[DFT (r2SCAN)] C on O's site with added H near the interface of amorphous Al2O3 on amorphous In3GaZn2O8, 5.3 Å into the amorphous In3GaZn2O8 from interface 1 (remark: one site in one model; includes a wider rearrangement of the stack; an unsure charge correction; the passivant doesn't stay bonded at the defect; its depth differs with its charge; not checked against measurements): reaction energy for defect passivation using H2 molecules as source or sink of atoms, Fermi level at the middle of the amorphous In3GaZn2O8 band gap (exothermic negative) = -1.44 eV
[ωB97M-V//ωB97X-D3(BJ)] the gas-phase ligand exchange Rh(CH2CHCH2)3 + TiCl4 → Rh(CH2CHCH2)2Cl + Ti(CH2CHCH2)Cl3: κ_Eckart (highest TS, 100 °C) = 1, κ_Eckart (highest TS, 200 °C) = 1, κ_Eckart (highest TS, 300 °C) = 1, κ_Eckart (highest TS, 400 °C) = 1
[DFT (r2SCAN)] NbAs in I41md, free-standing 0.68 nm thick (112) film, 6 atomic layers, unlike faces with the top one Nb-terminated, with 3.2 O atoms/nm² adsorbed in an ordered layer on the top face, 300 K, current along [11-1] (remark: not checked against measurements; magnetic here, unlike the bulk, perhaps spuriously; functionals differ widely on its moments; very sensitive to the Fermi level): ballistic conductance per unit width at E − EF = -0.2 eV = 1.89 G₀/nm, ballistic conductance per unit width at E − EF = -0.1 eV = 1.35 G₀/nm, ballistic conductance per unit width at E − EF = +0.1 eV = 0.897 G₀/nm, ballistic conductance per unit width at E − EF = +0.2 eV = 1.46 G₀/nm
[r2SCAN molecular dynamics] Si0.5Ge0.5(100)-(2×1) with one H on each dimer atom, then O added at 0.8 per nm², recoil ejection of SiH from the surface, kick along the outward normal to the group SiH as a whole, which has 1 Si-Si, 1 Si-Ge and 1 Si-O bonds to the surface and whose Si lies 1.38 Å below the highest atom, 1.22 nm² cell at 0 K, one trajectory after a recoil of 11.85 eV: m(SiH) within the atomic spheres at t = 74.5 fs = 0.24 μ_B
[r2SCAN+rVV10] α-cristobalite SiO2(101) with a single-silanol density of 4.9 nm⁻², band of the bend of OH bonded to In (mixed with the torsion of OH bonded to Si; the higher in wavenumber of 2 such; one mode per cell) at the reacting site after the step In-O-H* + HfCl4 → In-O-HfCl3* + HCl (earlier: InMe3 binds at O-H and loses Me as CH4, then H2O replaces the grafted group's Me with OH, releasing CH4 (twice)), supercell cross-section 1.6 nm² (remark: the product may have lower forms): band composition (share of the assigned motion) = 42 %
[RPBE] ruthenium monosilicide in Pm-3m, under uniaxial strain perpendicular to (110), in-plane lattice parameters fixed (remark: past the first instability in r2SCAN): true stress σ at a tensile strain of 27% = 31.6 GPa
[HSE06 ΔSCF] GeO2 film on the Ge(001) substrate, Ge atom (bonded to 1 H at 1.62 Å and 3 Ge at 2.44 Å; bonded to the added H; 3.9 Å into the Ge from the interface) at interstitial H (charge -1; 5.0 Å into the Ge from the interface) in a stack (remark: atoms' shifts narrowly missed their lab check; one small model of the interface): Ge 2p chemical shift relative to the same atom in the absence of the defect = -0.55 eV
[optB86b-vdW on r2SCAN geometries] trinickel silicide in Pm-3m, Pt impurity, chemical potentials bounded by the elemental phases or spontaneous vacancy formation, competing compounds not considered (remark: the same calculation in r2SCAN missed its lab check; this route is in doubt): activation energy for Ni-vacancy-mediated diffusion at equilibrium under Ni-rich conditions, referenced to the most stable site = 2.50 eV, Si-rich equilibrium activation enthalpy of diffusion via V_Ni, with its most stable site as the zero of energy = 1.90 eV
[hybrid DFT (HSE06)] substitutional S on the site of a threefold N with two Ga and one Al neighbours, near the SiO2/polar Al0.25Ga0.75N interface, N-face Al0.25Ga0.75N(000-1)/SiO2, interface no. 2, 1.1 Å on the Al0.25Ga0.75N side (remark: one site in one model; shallow levels aren't counted): thermodynamically stable charge state for all Fermi levels in the Al0.25Ga0.75N gap = 0.00 e
[rev-vdW-DF2] CH3OH(ads) → CH2OH(ads) + H(ads) on Ir(111) at a PF3 precoverage of 2.9 nm⁻², cell cross-section 1.03 nm^2: d(C–H) at the transition state for the bond being cleaved = 1.53 Å, imaginary frequency of the transition state (magnitude, rigid slab) = 802 cm⁻¹, q_Bader(ads) at the TS = 0.15 e, ZPE difference between transition state and initial state = -0.16 eV
[DFT (r2SCAN)] baddeleyite-type hafnium(IV) oxide, Ni interstitial, total magnetization (μB): 1 for q = -1, 0 for q = -2 (remark: one charge is never the lowest (negative U); one vibration describes it poorly; from an extrapolated curve; such values missed their lab check): Huang–Rhys factor S for relaxation in charge state -2 from the geometry of charge state -1 = 37
[r2SCAN+rVV10//rev-vdW-DF2] reaction CH3OH* → CH3* + OH* on Rh(211) precovered with 1.7 (MeCp) per nm², cell cross-section 1.78 nm^2 (remark: the same calculation in rev-vdW-DF2 missed its lab check on clean surfaces' barriers; the layer has a lower arrangement that the search missed; a lower path, on which other bonds change too, may exist; the slab's lower magnetic state isn't used; the clean surface's cell may differ in width): ΔΔE_TS (covered − clean, each vs. gas phase) = 0.23 eV
[hybrid DFT (HSE06)] O_i near the a-Al2O3/a-InGaZnO4 interface, located 1.5 Å from interface 2 within a-InGaZnO4, at q = 0 bonded to 1 Al + 1 O, at q = -2 bonded to 1 Al + 2 In (remark: one site in one model): spin-only total magnetic moment of the supercell, charge state -1 = 1 μ_B, d(O–Al), shortest bond of the O atom, q = -1 = 1.861 Å, IAO charge of the O atom, charge state -1 = -0.60 e, Hirshfeld spin population of the most spin-polarized atom, O, charge state -1 = 0.66 μ_B
[PBEsol ΔSCF on HSE06 geometries] Al2O3 on (0001)-oriented Al0.25Ga0.75N, Al atom (bonded to 5 O at 1.81 to 1.98 Å and 1 F at 2.10 Å; bonded to the added F; 1.8 Å into the amorphous Al2O3 from the interface at the Ga face (0001) of Al0.25Ga0.75N) at an O vacancy with added F (charge +1; 0.8 Å into the amorphous Al2O3 from the interface at the Ga face (0001) of Al0.25Ga0.75N) in a stack (remark: atoms' shifts narrowly missed their lab check; one small model of the interface; the glass has partly ordered; the frozen core made Al's shifts 12% off in test molecules; includes this model's interface dipole): ΔBE(Al 2p) vs. the interior average of defect-free Al0.25Ga0.75N = 1.53 eV, initial-state part of ΔEB(Al 2p) w.r.t. the mean EB of interior sites in Al0.25Ga0.75N with the defect absent = 0.93 eV, core-hole screening term in the aluminum 2p photoemission shift from the mean line inside the Al0.25Ga0.75N before the defect is introduced = 0.60 eV
[r2SCAN+rVV10] hydroxylated wurtzite ZnO(0001), with 5.6 bridging OH per nm², O atom (in C9H21O3Ti; bonded to C and Ti; one of 2 alike) of the adsorbed product of the step O-H* + Ti(OiPr)4 → O-Ti(OiPr)3* + iPrOH, coverage 0.92 per nm² (remark: the slab has an unscreened polarization field; the product may have lower forms): d(O–C) = 1.41 Å, d(O–Ti) = 1.88 Å, height relative to the topmost heavy atom of the surface before adsorption = 2.8 Å
[PBEsol ΔSCF on r2SCAN+rVV10 geometries] clean CoSi2(111) with the surface stacking sequence Si/Co/Si, Cl atom (bonded to Mo, and to Si of the surface; one of 2 alike) of intact adsorbed MoOCl4, adsorbate coverage of 0.91 per nm² (remark: its lab check passed, but had no case like this; partly dissociated, with a bond stretched by over 18%; at best metastable, as a reacted form is lower): Cl 2p3/2 binding energy (referenced to the Fermi level, calibrated to one measured line) = 198.79 eV
[HSE06 on r2SCAN geometries] amorphous ternary oxide containing indium and zinc in a mole ratio of 1 to 3, O atom (bonded to 1 In and 3 Zn; 3.42 Å from the defect) at an O vacancy with one H 3.4 Å away (charge -1; as H on metal; the missing O was bonded to 4 Zn; the metals nearest to the vacant site are In at 1.8 Å, Zn at 1.9 Å, Zn at 1.9 Å, Zn at 2.7 Å and Zn at 3.1 Å) (remark: such values missed their lab check; a learned potential made the glass; it may ionize in a larger cell; metals trap two of the electrons, and in HSE06 such forms are almost never as stable as charge +1): electric quadrupole coupling constant C_Q of the O-17 nucleus = -1.94 MHz
[hybrid DFT (HSE06)] wurtzite GaN in P63mc, As on N's site next to Ca on Ga's site, charge 0, spin 1/2, about C3v symmetry, nucleus: Ga with 4 N at 1.94 to 1.95 Å, 4.52 Å from the atom with the most spin, mean of 6 alike (remark: the isotropic part lacks core polarization): ⁶⁹Ga A-tensor eigenvalue of least magnitude = -3.52 MHz, middle principal value of A(⁶⁹Ga) by magnitude = -6.68 MHz, largest-magnitude principal value of the ⁶⁹Ga hyperfine tensor = -7.04 MHz
[r2SCAN+rVV10//rev-vdW-DF2] incoming H atom adsorbed on Ru(0001) with 2.9 PF3 per nm² already on the surface, cell cross-section 1.02 nm^2 (remark: the same calculation in rev-vdW-DF2 missed its lab check on clean surfaces): formation energy E_f with respect to gaseous H2 = -0.67 eV, adsorption energy relative to that on the clean surface (positive = destabilized) = 0.06 eV
[r2SCAN+rVV10] a bilayer of HfSSe (Se-Hf-S from the bottom) on HfS2 sliding from AbC AcB to AbC BaC stacking, sites lettered from the bottom, anions in capitals, strained to a common lattice (remark: not checked against measurements): interlayer binding energy per area in AbC AcB stacking = 16.49 meV/Å², activation energy for interlayer sliding from AbC AcB stacking = 13.28 meV per unit cell, sliding barrier per area out of AbC AcB stacking = 1.147 meV/Å², activation energy for interlayer sliding from AbC BaC stacking = 11.00 meV per unit cell, maximum restoring shear stress for interlayer sliding away from AbC AcB stacking = 264 MPa
[r2SCAN+rVV10 + harmonic transition-state theory on rescaled rev-vdW-DF2 geometries and vibrations] inward diffusion of H at the Si/Ti-terminated Ti5Si3(0001) surface, 2.1 H atoms/nm², from its most stable site on the surface to that up to 2.15 Å deep, no tunneling (remark: not checked against measurements; the slab may have a lower magnetic state): log10 k (k in s⁻¹) at 200 °C = 4.3, log10 k (k in s⁻¹) at 300 °C = 5.9, log10 k (k in s⁻¹) at 400 °C = 7.0
[binary-encounter-Bethe (BEB) theory on G0W0 levels//ωB97X-D3(BJ)] gaseous SnCl2(NEt2), name: dichloro(diethylamido)tin (remark: not checked against measurements): 70 eV total electron ionisation (EI) cross-section = 25.4 Å², 100 eV total electron ionisation (EI) cross-section = 24.2 Å², 200 eV total electron ionisation (EI) cross-section = 18.6 Å², 500 eV total electron ionisation (EI) cross-section = 10.6 Å², 1000 eV total electron ionisation (EI) cross-section = 6.38 Å²
[PBEsol on r2SCAN geometries] Si(100)-(2×1), with one H on each dimer atom, then modified (added HF: 2.5 per nm²), recoil ejection of F from the surface, kick along the outward normal to the F atom, which has 1 F-Si bond to the surface and is outermost, 1.18 nm² cell at 0 K (remark: the same calculation in r2SCAN missed its lab check on differences between elements' cohesive energies): energy required to fully detach neutral F without re-optimisation of any atomic positions = 6.94 eV
[RPBE on rescaled r2SCAN geometries] TiRu in Pm-3m, C interstitial, CH4/H2 atmosphere at 1 bar per gas, in the absence of compound formation (remark: not checked against measurements): log₁₀ ceq (dissolved C atoms per host atom, T = 100 °C) = -26.3, log₁₀ ceq (dissolved C atoms per host atom, T = 400 °C) = -12.2, log₁₀ ceq (dissolved C atoms per host atom, T = 800 °C) = -5.4